DFT results

| compound | symmetry | case | functional | remark | result |
|---|---|---|---|---|---|
| titanium carbosilicide | P63/mmc, no. 194 | Ru_Si | optB86b-vdW on r2SCAN geometries | not checked against measurements | solution energy of Ru relative to bulk Ru and bulk Si 1.18 eV |
| Al3Sc | Pm-3m | Na on Sc's site, rich limits set by the pure elements or spontaneous vacancies, ignoring other compounds | PBEsol on r2SCAN geometries | not checked against measurements | solution energy of Na under Al-rich conditions, relative to bulk Na 0.72 eV; solution energy of Na under Sc-rich conditions, relative to bulk Na 2.61 eV |
| excess Zn atom dissolved in OSG (SiCOH) with 1 methyl : 3 Si | - | charge state +1, E_F at midgap, averaged over the lowest-energy site of each cell | HSE06 on r2SCAN geometries | not checked against measurements; the glass is a bond-switching model | solution energy relative to a free Zn atom 0.97 eV |
| CuAl2 | I4/mcm | S trapped at a vacancy of Cu, S next to 5 Al and 1 Cu, one Al atom moved from its own site to a site of Cu, including the vacancy's formation, S taken from S2 gas, removed Cu referred to the pure element | RPBE on rescaled r2SCAN geometries | not checked against measurements | energy of solution ΔE_sol (ZPE not included) 0.51 eV; ΔE_sol (with r2SCAN ZPE correction) 0.53 eV |
| TiN | Fm-3m | Ru on Ti's site | r2SCAN meta-GGA | not checked against measurements | solution energy of Ru relative to bulk Ru and bulk Ti 4.96 eV |
| H-containing amorphous SiBCN (8 at.% H, simulated as Si28B24N54C8H10) | - | one CO2 molecule, deepest energy well in a single cell, centered 2.78 Å from the closest atom of the undisturbed matrix, with a closest contact of 2.41 Å between O and H | r2SCAN on r2SCAN+rVV10 geometries | not checked against measurements; the glass is a bond-switching model; for the intact gas, which may also react with the glass | E(host + dissolved gas) − E(host) − E(free gas) -0.20 eV |
| H-free a-SiO_xC_y with 9 at.% C (cell composition Si42C10O64) | - | one Xe atom, deepest energy well in a single cell, centered 3.43 Å from the closest atom of the undisturbed matrix, with a closest contact of 3.47 Å between Xe and O | rev-vdW-DF2 on r2SCAN+rVV10 geometries | not checked against measurements; the glass is a bond-switching model | E(host + dissolved gas) − E(host) − E(free gas) -0.37 eV |
| Ru2Al3 | I4/mmm, no. 139 | O_i, most favorable position, O surrounded by 3 Al and 1 Ru atoms, with respect to O in gaseous O2 | r2SCAN meta-GGA | not checked against measurements | energy of solution ΔE_sol (ZPE not included) -1.18 eV; zero-point-corrected energy of solution ΔE_sol -1.13 eV |